Fe8N [I4/mmm]
functional: r²SCAN
magnetization M: 2.34 μ_B/atom
measured: saturation moment per atom 2.13 μB (α′, body-centred tetragonal)

CeLiSe4Sr2 [P2/m]
functional: r2SCAN+rVV10
magnetization M: 0.00 μ_B/atom

CaK3O8V2 [C2/m]
functional: r²SCAN
magnetization M: 0.00 μ_B/atom

FeHf6Ru5 [Immm]
functional: r²SCAN
magnetization M: 0.00 μ_B/atom

SrFeN3 [Cmcm]
functional: r²SCAN
magnetization M: 0.00 μ_B/atom

FeNb2V3 [R-3m]
functional: r²SCAN
magnetization M: 0.00 μ_B/atom

AuNNi3 [Pm-3m]
functional: r²SCAN
magnetization M: 0.17 μ_B/atom

GdHTe [P-6m2]
functional: r²SCAN
magnetization M: 0.00 μ_B/atom